Simulation summary

When MoAl6O12 [R-3] is calculated with LDA (remark: doubtful), the direction-averaged hole mass mh (harmonic mean) is 2.517 m_e. When Zr2Sn3SSe9 [P3m1] is calculated with rev-vdW-DF2 (remark: doubtful: the gap is so narrow that the bands may be inverted), the direction-averaged hole mass mh (harmonic mean) is 0.285 m_e.